Simulation summary

r²SCAN+rVV10 predicts that an unsupported 6-cation-layer Hf0.5Zr0.5O2 (001) slab cleaved from the monoclinic P21/c phase (interleaved Hf and Zr planes, each face modified by 2 replacement(s) of one O with 2 F per 27 Å² cell) (remark: not checked against measurements) has an effective coordination number (ECoN) of cation layer 1, counted from the surface (average of the two surfaces) of 6.55, an effective coordination number (ECoN) of cation layer 2, counted from the surface (average of the two surfaces) of 6.8 and an effective coordination number (ECoN) of cation layer 3, counted from the surface (average of the two surfaces) of 6.8.